Formula	Symmetry	System	Theory	Remark	Result
substitutional F at the O site in a-InGaZnO with In:Ga:Zn = 3:2:1	-	O site originally coordinated by two Ga at 1.86 and 1.95 Å and one In at 2.15 Å	HISS	a learned potential made the glass; not checked against measurements; one site in one model; includes a lasting rearrangement of the glass	transition level below conduction band (+1/-1) -0.70 eV
CCHCHC(CH)CHC on the (111) surface of rhodium	-	-	rev-vdW-DF2	-	net Bader charge on the adsorbate -0.83 e; work function change on adsorption (one adsorbate per 1.01 nm²) -0.82 eV; highest harmonic wavenumber of the adsorbate 3055 cm-1
Al-doped rutile TiO2 with 2 Al replacing Ti and 1 O vacancy per 16 formula units	-	lowest-energy configuration found, (100) film under -2% biaxial strain, space group Cm	HSE06 on r2SCAN+rVV10 geometries	not checked against measurements; the rutile cell can't hold a distortion that may lower it	computed band gap 3.6 eV
Si vacancy on the Ru/Si-terminated (110) surface of CsCl-type RuSi	-	ideal bulk-truncated surface	r2SCAN + transition-state theory with r2SCAN vibrations	this method missed its lab check on pure metals' adatoms	log10 of the defect's own diffusion coefficient in cm²/s at 300 °C (across [001]) -17.5; log10 of the surface mass-transport diffusivity δD in cm³/s at 100 °C (across [001], stoichiometric crystal) -66.4; log10 of the surface mass-transport diffusivity δD in cm³/s at 300 °C (across [001], stoichiometric crystal) -46.5; log10 of the surface mass-transport diffusivity δD in cm³/s at 400 °C (across [001], stoichiometric crystal) -41.0
melt-quenched amorphous InGaZnO4 (quench rate 270 K/ps)	-	Ga atom (bonded to 5 O; 3.81 Å from the defect) at interstitial H (charge -1; as H on metal; nearest metals Ga at 1.6 Å, Ga at 2.2 Å, In at 2.2 Å, Ga at 2.8 Å and Zn at 3.0 Å)	HSE06 on r2SCAN geometries	such values missed their lab check; a learned potential made the glass; usually not the lowest form at this charge	quadrupole coupling C_Q of ⁷¹Ga -18.7 MHz
amorphous SiO2 with a surface OH density of 4.1 nm⁻²	-	C atom (in C12H31MoN4; bonded to 3 H and C; one of 6 alike) of reacted Mo(NtBu)2(NMe2)2 (turned into C12H31MoN4 (with H from the slab, on O)), at a coverage of 0.34/nm²	PBEsol ΔSCF on r2SCAN+rVV10 geometries	its lab check passed, but had no case like this; one small patch, and a learned potential made the glass; the surface is metastable, as it has a lower form; other products may be lower	core-level C 1s binding energy (from the vacuum level of the adsorbate-free surface, calibrated to one measured line) 289.86 eV
SiF2* → SiF* + F* on Mo(110) precovered with 14.3 Si/nm²	-	A = 1.12 nm²	harmonic transition-state theory on r2SCAN+rVV10//rev-vdW-DF2	the same calculation in rev-vdW-DF2 missed its lab check on clean surfaces' barriers; the saddle has no imaginary mode on a rigid slab	log10 of the forward rate constant in s⁻¹ (200 °C) 4.4; log10 of the forward rate constant in s⁻¹ (300 °C) 5.8; log10 of the forward rate constant in s⁻¹ (400 °C) 6.8; log10 of the backward rate constant in s⁻¹ (300 °C, per site at unit coverages) 5.6; log10 of the reaction probability per collision from the gas (300 °C) 0.0
bare Ir(111)	-	I atom (bonded to Hf, and to 3 Ir of the surface) of intact adsorbed HfI4, coverage 0.98 per nm²	r2SCAN ΔSCF on r2SCAN+rVV10 geometries	not checked against measurements; partly dissociated, with a bond stretched by over 18%; at best metastable, as a reacted form is lower	core-level I 3d5/2 binding-energy shift (relative to I bonded to Hf in gaseous HfI4, after adding the adsorbate-free surface's work function) -0.76 eV; initial-state part of the I 3d5/2 shift (relative to I bonded to Hf in gaseous HfI4, after adding the adsorbate-free surface's work function) 2.10 eV; final-state (screening) part of the I 3d5/2 shift (relative to I bonded to Hf in gaseous HfI4, after adding the adsorbate-free surface's work function) -2.86 eV
aqueous cleavage of the Si-O bond of Si(OSi(OH)3)(OH)2-OSi(OH)3 (a cluster model of SiO2) by OH⁻	-	explicit solvation by 3 further H2O, 1 mol dm⁻³ etchant, by an associative mechanism	PBE0-D3(BJ)/SMD//B3LYP-D4	this method missed its lab check	Gibbs energy barrier at 25 °C (largest rise from the reactants or any minimum reached first) 62.3 kJ/mol; log10 of the Eyring rate per bond in s⁻¹ (25 °C, 1 mol/L of etchant) 1.9
breakup of the loosely bound anionic complex CHF2CH2⁻ into free F⁻ and neutral C2H3F in vacuum	-	parent molecule: 2,2-difluoroethyl radical	ωB97M-V//ωB97X-D3(BJ)	not checked against measurements	dissociation energy at 0 K 0.83 eV
gaseous SnMe(SiH3)	-	name: methyl(silyl)tin	CCSD(T)//ωB97X-D3(BJ)	not checked against measurements	vertical ionization energy 8.07 eV; adiabatic ionization energy (the cation is rearranged) 7.15 eV; vertical electron affinity 1.26 eV; adiabatic electron affinity 1.38 eV; anion vertical detachment energy 1.44 eV
bixbyite In2O3	Ia-3	interstitial Li, in the lowest form on its migration path	DFT-r2SCAN	not checked against measurements	lowest principal value of the elastic dipole (positive if it expands the crystal) (charge +1, Fermi level at the valence band top) 4.7 eV; middle principal value of the elastic dipole (positive if it expands the crystal) (charge +1, Fermi level at the valence band top) 5.9 eV; highest principal value of the elastic dipole (positive if it expands the crystal) (charge +1, Fermi level at the valence band top) 7.9 eV
β-Si3N4(0001) with 6.0 NH2 and 6.0 NH per nm²	-	Mg atom (in C5H5Mg; bonded to 2 C, and to 3 N of the surface) of the adsorbed product of the step N-H* + MgCp2 → N-Mg(C5H5)* + CpH, coverage 0.67 per nm²	HSE06 ΔSCF on r2SCAN+rVV10 geometries	not checked against measurements; the product may have lower forms	core-level Mg 2p3/2 binding-energy shift (relative to Mg bonded to 10 C in gaseous MgCp2) -2.56 eV
H interstitial in amorphous In-Ga-Zn-O (In:Ga:Zn = 2:1:2)	-	charge +1, hydroxyl O bonded to Zn at 2.02 Å and In at 2.18 and 2.61 Å, next O at 1.67 Å from H	DFT-r2SCAN	a learned potential made the glass; this method's wavenumbers just missed their lab check	harmonic O-H stretch wavenumber 3208 cm-1; O-H bond length 0.989 Å; Bader charge of H 0.59 e
clean strained Si(001)-(2×1), ε∥ = +3.0%	-	reaction GeH4(g) → GeH3* + H* (dissociative adsorption) at the two atoms of one dimer (bare Si and bare Si), surface supercell of 2.51 nm²	HSE06-D3(BJ)//r2SCAN+rVV10	r2SCAN+rVV10 missed its lab check on barriers	activation barrier (from the adsorbed state) 0.32 eV; transition-state energy (relative to the separated reactants) -0.26 eV; reverse barrier 2.21 eV; overall barrier (largest rise from any state to a later one) 0.32 eV
gaseous SnHCl3⁺	-	doublet, cation of: trichlorohydridotin	ωB97X-D3(BJ)	-	largest Cl-Sn-H angle 125 degrees
reaction between adsorbed cyclo[C(CH(CH2)2)CCHC(CH3)(O)CCH] and adsorbed O that yields adsorbed cyclo[C(CH(CH)(CH2))CCHC(CH3)(O)CCH] and OH on Ru(10-15)	-	-	harmonic transition-state theory on r2SCAN+rVV10//rev-vdW-DF2	the same calculation in rev-vdW-DF2 missed its lab check on barriers	log10 of the forward rate constant in s⁻¹ (200 °C, per site at unit coverages) -4.2; log10 of the forward rate constant in s⁻¹ (300 °C, per site at unit coverages) -1.2; log10 of the forward rate constant in s⁻¹ (400 °C, per site at unit coverages) 0.9; log10 of the backward rate constant in s⁻¹ (300 °C, per site at unit coverages) -1.3
ceria (CeO2)	Fm-3m, no. 225	W_Ce, atoms exchanged with reservoirs of the pure elements	r2SCAN with HSE06 band edges	not checked against measurements	formation energy with Fermi level in mid gap 3.34 eV; most stable charge with Fermi level in mid gap 2 e
bond scission of adsorbed SiF3CH3 that gives CH3* and SiF3* on Si-terminated WSi2(112) with the tetragonal crystal structure	-	-	optB88-vdW//rev-vdW-DF2	the same calculation in rev-vdW-DF2 missed its lab check	activation barrier from the adsorbed reactant 1.53 eV; energy of the transition state relative to the gas-phase reactant 1.15 eV
vacant O site in amorphous In–Ga–Zn oxide (In:Ga:Zn = 5:1:6)	-	sample #2, 162 atoms	DFT-r2SCAN	a learned potential made the glass; not checked against measurements; the RPA puts such levels lower in energy; corrected for the glass's own relaxation	transition level below conduction band (+2/0, between each charge's most stable site) -0.53 eV
wurtzite AlN	-	interstitial H diffusion, path: the lowest for long-range travel within one plane, charge +1	DFT-r2SCAN	not checked against measurements	migration barrier 0.88 eV
reaction Ni(tmeda)Cl2* + H* → Ni(tmeda)Cl* + HCl* on Ni(111)	-	tmeda: tetramethylethylenediamine	r2SCAN+rVV10//rev-vdW-DF2	this method puts whole depositions too far uphill	reaction energy (each species adsorbed separately) 0.89 eV
amorphous HfO2 with 6.7 OH per nm²	-	butyltrihydroxysilane adsorbed, 1.19 nm² cell	transition-state theory on r2SCAN+rVV10	not checked against measurements; one patch of a glass that a learned potential made	Arrhenius activation energy of molecular desorption (250 °C) 1.88 eV; log10 of the prefactor of molecular desorption in s⁻¹ (250 °C) 20.5; log10 of the rate constant of molecular desorption in s⁻¹ (150 °C) -1.9; log10 of the rate constant of molecular desorption in s⁻¹ (250 °C) 2.4; log10 of the rate constant of molecular desorption in s⁻¹ (350 °C) 5.3; log10 of the rate constant of molecular desorption in s⁻¹ (450 °C) 7.4
Rh monomer on W(211)	-	-	transition-state theory on PBEsol	the same calculation in r2SCAN+rVV10 missed its lab check on barriers; the prefactor is assumed, and may be tenfold off	rate per path of exchange with a surface atom (25 °C) 3.6e-21 s⁻¹; rate per path of exchange with a surface atom (100 °C) 1.4e-14 s⁻¹; rate per path of exchange with a surface atom (250 °C) 4.3e-07 s⁻¹; rate per path of exchange with a surface atom (400 °C) 0.0062 s⁻¹